Calculated properties

rhombohedral bismuth telluride, Ar_i defect
functional: DD-RSH-CAM
dNN(Ar–Te) at q = 0: 3.16 Å